[r2SCAN meta-GGA] Ba2Mg3GaSn4 in P-4m2: absorption of a small sphere in water (400 to 700 nm) = 13 μm²/μm³, absorption of a small sphere in water (700 to 1350 nm) = 6.0 μm²/μm³
[r2SCAN meta-GGA] ScTi2Ni4Ge4 in Immm: absorption of a small sphere in water (400 to 700 nm) = 13 μm²/μm³, absorption of a small sphere in water (700 to 1350 nm) = 3.8 μm²/μm³
[r2SCAN meta-GGA] Y3IrC4 in Immm: absorption of a small sphere in water (400 to 700 nm) = 12 μm²/μm³, absorption of a small sphere in water (700 to 1350 nm) = 7.9 μm²/μm³
[r2SCAN+rVV10] CuAu-type NaBi: absorption of a small sphere in water (400 to 700 nm) = 10 μm²/μm³, absorption of a small sphere in water (700 to 1350 nm) = 5.4 μm²/μm³